First-principles data

Q: What does r2SCAN meta-GGA give for Na3POS3 in Cmc21 (remark: signs depend on the cell's orientation)?
A: The electro-optic coefficient r$_{51}$ is -1.55 pm/V, the electro-optic coefficient r$_{42}$ is -1.48 pm/V, the electro-optic coefficient r$_{13}$ is -0.79 pm/V, the electro-optic coefficient r$_{23}$ is -0.32 pm/V and the electro-optic coefficient r$_{33}$ is 0.27 pm/V.

Q: What does r²SCAN+U give for orthorhombic MnSnSb$_{2}$O$_{8}$ in Cmmm (temperature: 300 K)?
A: The phonon thermal conductivity along the a axis is 30 W/(m·K), the phonon thermal conductivity along b is 16 W/(m·K) and the c-axis lattice thermal conductivity is 30 W/(m·K).

Task: estimate the HSE06+SOC result for holes in trigonal MoSeS in P$\bar{3}$m1.
Answer: Seebeck coefficient S at T = 300 K and doping concentration 1e+18 cm⁻³ 481 μV/K, Seebeck coefficient S at T = 300 K and doping concentration 1e+19 cm⁻³ 286 μV/K, Seebeck coefficient S at T = 300 K and doping concentration 1e+20 cm⁻³ 115 μV/K and Seebeck coefficient S at T = 300 K and doping concentration 1e+21 cm⁻³ 18 μV/K

Q: What does r2SCAN meta-GGA give for orthorhombic Ag$_{3}$TaSe$_{2}$S$_{2}$ in Cmm2?
A: The refractive index n$_{a}$ (E ∥ a) is 2.202, the refractive index for polarisation parallel to the b-axis is 2.233 and the n (E ∥ c) is 2.202.

Q: What does r2SCAN meta-GGA give for monoclinic Ba$_{5}$Zn$_{2}$(BO$_{3}$)$_{4}$F$_{2}$ in C2/c (temperature: 300 K)?
A: The median MFP of heat-carrying phonons is 14 nm, the median speed of heat-carrying phonons is 2.1 km s⁻¹ and the median relaxation time of heat-carrying phonons is 6.6 ps.

Task: estimate the r2SCAN meta-GGA result for cubic Ca$_{3}$Ag$_{8}$ in Im$\bar{3}$m (remark: has imaginary modes; without LO-TO splitting).
Answer: top zone-centre optical mode 180 1/cm

Q: What does r²SCAN+rVV10 and r²SCAN give for monoclinic ordered Cd$_{0.5}$Zn$_{0.5}$Se in Cm (remark: signs depend on the cell's orientation)?
A: The d31 coefficient is 0.8 pC/N, the d32 coefficient is -2.0 pC/N, the d33 coefficient is 1.0 pC/N and the d35 coefficient is -3.7 pC/N.

Q: What does r2SCAN meta-GGA give for CuAu-I ordered InGaAs2 in P-4m2?
A: The average static dielectric constant is 15.1, the average polar optical phonon (POP) energy is 31 meV and the average phonon energy ⟨ħω⟩ is 20 meV.

Q: What does r2SCAN meta-GGA give for Tm(SeO3)Cl in Pnma?
A: The rms vibrational amplitude of thulium along a single axis at T = 0 K is 0.032 Å, the rms vibrational amplitude of selenium along a single axis at T = 0 K is 0.040 Å, the rms vibrational amplitude of chlorine along a single axis at T = 0 K is 0.064 Å and the rms vibrational amplitude of oxygen along a single axis at T = 0 K is 0.064 Å.

Q: What does r²SCAN+rVV10 and r²SCAN give for monoclinic ordered Mg$_{0.5}$Zn$_{0.5}$Se in Cm (remark: signs depend on the cell's orientation)?
A: The d11 coefficient is 2.7 pC/N, the d12 coefficient is -0.7 pC/N, the d13 coefficient is -1.9 pC/N, the d15 coefficient is 1.9 pC/N, the d24 coefficient is -5.9 pC/N and the d26 coefficient is -1.9 pC/N.

Task: estimate the r²SCAN+U result for tetragonal Ba$_{2}$MnO$_{3}$F in P4/nmm.
Answer: avg. on-site spring constant k of Ba 113 N/m, avg. on-site spring constant k of Mn 250 N/m, avg. on-site spring constant k of O 107 N/m and avg. on-site spring constant k of F 36 N/m

Task: estimate the r²SCAN+SOC result for holes in orthorhombic TlCuZrS$_{3}$ in Cmcm (remark: The undoped crystal's own electrons and holes change the coefficient by 10 μV/K or more up to 10¹⁹ per cm³ at 900 K, and the second set's often at heavier doping and lower temperature too. Those values hang on the gap, and on giving electrons and holes the same relaxation time. r2SCAN usually makes a gap too narrow. HSE06 gives these bands a gap of 1.54 eV).
Answer: Seebeck coefficient S at T = 300 K and doping concentration 1e+18 cm⁻³ 543 μV/K, Seebeck coefficient S at T = 300 K and doping concentration 1e+19 cm⁻³ 345 μV/K, Seebeck coefficient S at T = 300 K and doping concentration 1e+20 cm⁻³ 151 μV/K and Seebeck coefficient S at T = 300 K and doping concentration 1e+21 cm⁻³ 37 μV/K

Q: What does HSE06+SOC give for holes in zircon-type ScAsO4 in I41/amd?
A: The (S²σ/τ)_max at T = 300 K is 22 ×10¹⁰ W/(m K² s), the (S²σ/τ)_max at T = 600 K is 47 ×10¹⁰ W/(m K² s) and the (S²σ/τ)_max at T = 900 K is 59 ×10¹⁰ W/(m K² s).

Task: estimate the r²SCAN+rVV10 result for monoclinic C$_{13}$H$_{11}$CdCl$_{2}$NO$_{5}$ in P2$_{1}$.
Answer: spontaneous electric polarisation (P$_{s}$) 1.8 μC cm⁻², upper bound on the polarization switching barrier 2.6 meV per atom, upper bound on the polar well depth 2.6 meV per atom, upper limit on the intrinsic ferroelectric switching field E$_{sw}$ 33.3 MV/cm and total-energy difference E(nonpolar reference) − E(polar) 2.6 meV per atom

Q: What does r²SCAN+SOC give for electrons in the conduction band of rhombohedral CsTmS$_{2}$ in R$\bar{3}$m?
A: The (S²σ/τ)_max at T = 300 K is 11 ×10¹⁰ W/(m K² s), the (S²σ/τ)_max at T = 600 K is 30 ×10¹⁰ W/(m K² s) and the (S²σ/τ)_max at T = 900 K is 55 ×10¹⁰ W/(m K² s).

Q: What does r²SCAN+rVV10 give for monoclinic Mg(BF$_{4}$)$_{2}$ in C2/m?
A: The isochoric specific heat capacity (298 K) is 0.934 J/(g K).

Q: What does r2SCAN meta-GGA give for monoclinic SrBiO(BO$_{3}$) in P2$_{1}$/c?
A: The α$_{e}$ is 2.87, the polaron binding energy E$_{pol}$ (electron) is 155 meV, the polaron effective mass m*$_{p}$ (electron) is 1.4 m_e and the average ħω_LO is 52 meV.

Task: estimate the r²SCAN+rVV10 result for tetragonal ZnMnGa$_{4}$Se$_{8}$ in P$\bar{4}$.
Answer: √⟨u_c²⟩ of Zn at 298 K 0.117 Å, rms displacement of Zn perpendicular to c at 298 K 0.110 Å, √⟨u_c²⟩ of Mn at 298 K 0.121 Å, rms displacement of Mn perpendicular to c at 298 K 0.112 Å, √⟨u_c²⟩ of Ga at 298 K 0.099 Å and rms displacement of Ga perpendicular to c at 298 K 0.104 Å

Task: estimate the HSE06+SOC result for holes in YSb3S6 in P21/m.
Answer: Seebeck coefficient S at T = 900 K and doping concentration 1e+18 cm⁻³ 647 μV/K, Seebeck coefficient S at T = 900 K and doping concentration 1e+19 cm⁻³ 449 μV/K, Seebeck coefficient S at T = 900 K and doping concentration 1e+20 cm⁻³ 251 μV/K and Seebeck coefficient S at T = 900 K and doping concentration 1e+21 cm⁻³ 75 μV/K

Q: What does HSE06+SOC give for electrons in the conduction band of monoclinic Ag$_{2}$Zn$_{3}$F$_{8}$ in C2/m?
A: The (S²σ/τ)_max at T = 300 K is 3.0 ×10¹⁰ W/(m K² s), the (S²σ/τ)_max at T = 600 K is 8.3 ×10¹⁰ W/(m K² s) and the (S²σ/τ)_max at T = 900 K is 15 ×10¹⁰ W/(m K² s).

Task: estimate the r²SCAN+rVV10 and r²SCAN result for Se2S in C2.
Answer: square of the largest thickness-shear coupling factor k 45.2 %, maximum effective transverse piezoelectric stress constant of a clamped thin film 0.64 C/m2 and highest piezoelectric harvester figure of merit 5.0 GPa

Task: estimate the r2SCAN meta-GGA result for monoclinic Mg$_{3}$SeS$_{2}$ in Cc.
Answer: wavenumber of the most intense infrared band 326 1/cm, maximum IR mode intensity 421 km/mol, ΣI_IR 2112 km/mol and wavenumber of the highest-lying longitudinal polar phonon 411 1/cm

Task: estimate the r2SCAN meta-GGA result for monoclinic ordered Sr$_{0.75}$Ca$_{0.25}$HfO$_{3}$ in Pm.
Answer: largest linear electro-optic coefficient 1.04 pm/V, largest EO figure of merit n³r 8.63 pm/V and maximum electro-optic figure of merit n³r/ε (ε along the field) 0.31 pm/V

Task: estimate the r2SCAN meta-GGA result for tetragonal TaNb$_{2}$Sn in P4$_{2}$/mmc.
Answer: plasma energy ħω_p along a 3.5 eV and plasma frequency ω$_{p}$ along c 3.7 eV